{"formula": "LiCuAl", "sg": "P-3m1", "case": "(10-11) surface", "xc": "r2SCAN meta-GGA", "work function [eV]": 3.30}